Simulation summary

## Pd4Au5Zn2 intermetallic (No. 10)
r²SCAN results
Im ε_inter at ħω = 3 eV: 10
Im ε_inter at ħω = 5 eV: 5.3

## platinum germanide Pt2Ge5 (No. 15)
r²SCAN results
Im ε_inter at ħω = 3 eV: 23
Im ε_inter at ħω = 5 eV: 11

## ScHfNi4 intermetallic (No. 216)
r²SCAN results
Im ε_inter at ħω = 3 eV: 13
Im ε_inter at ħω = 5 eV: 7.3

## Sc4NiPt2Zn intermetallic (No. 166)
r²SCAN results
Im ε_inter at ħω = 3 eV: 6.7
Im ε_inter at ħω = 5 eV: 12

## Y3Au2Ga3 intermetallic (No. 63)
r²SCAN results
Im ε_inter at ħω = 0.5 eV: 49
Im ε_inter at ħω = 0.75 eV: 49
Im ε_inter at ħω = 1 eV: 33
Im ε_inter at ħω = 1.25 eV: 32
Im ε_inter at ħω = 1.5 eV: 23
Im ε_inter at ħω = 2 eV: 13

## MgZnGa2 intermetallic (No. 63)
r²SCAN results
Im ε_inter at ħω = 3 eV: 16
Im ε_inter at ħω = 5 eV: 2.5

## Nb2Rh5Ga (Pbam)
r²SCAN results
Im ε_inter at ħω = 3 eV: 38
Im ε_inter at ħω = 5 eV: 10

## Hf2TiRh3 intermetallic (No. 71)
r²SCAN results
Im ε_inter at ħω = 0.5 eV: 51
Im ε_inter at ħω = 0.75 eV: 42
Im ε_inter at ħω = 1 eV: 33
Im ε_inter at ħω = 1.25 eV: 24
Im ε_inter at ħω = 1.5 eV: 24
Im ε_inter at ħω = 2 eV: 22

## HfTiMnFe intermetallic (No. 216)
r²SCAN results
Im ε_inter at ħω = 0.5 eV: 30
Im ε_inter at ħω = 0.75 eV: 22
Im ε_inter at ħω = 1 eV: 23
Im ε_inter at ħω = 1.25 eV: 15
Im ε_inter at ħω = 1.5 eV: 12
Im ε_inter at ħω = 2 eV: 13

## SrPd2GeSi (P4/nmm)
r²SCAN results
Im ε_inter at ħω = 3 eV: 3.5
Im ε_inter at ħω = 5 eV: 6.7

## Nb2PtAu intermetallic (No. 139)
r²SCAN results
Im ε_inter at ħω = 3 eV: 15
Im ε_inter at ħω = 5 eV: 9.2

## YRh2Zn2 intermetallic (No. 127)
r²SCAN results
Im ε_inter at ħω = 3 eV: 13
Im ε_inter at ħω = 5 eV: 8.3

## LaNiGeSi2 (No. 107)
r²SCAN results
Im ε_inter at ħω = 3 eV: 19
Im ε_inter at ħω = 5 eV: 9.9

## LiTlTeS3 (No. 63)
r²SCAN results
Im ε_inter at ħω = 0.5 eV: 7.2
Im ε_inter at ħω = 0.75 eV: 4.5
Im ε_inter at ħω = 1 eV: 3.9
Im ε_inter at ħω = 1.25 eV: 3.8
Im ε_inter at ħω = 1.5 eV: 3.6
Im ε_inter at ħω = 2 eV: 7.8

## calcium cobalt phosphide Ca2Co12P7 (No. 174)
r²SCAN results
Im ε_inter at ħω = 3 eV: 13
Im ε_inter at ħω = 5 eV: 7.4

## ScAu2Zn4 (P42/mnm)
r²SCAN results
Im ε_inter at ħω = 3 eV: 16
Im ε_inter at ħω = 5 eV: 5.2